DFT results

Ca₂Ni₂Zn₃ (C2/m) by DFT-r2SCAN -> nearest neighbours (Ni–Zn) 2.41 Å, nearest neighbours (Ca–Ni) 2.80 Å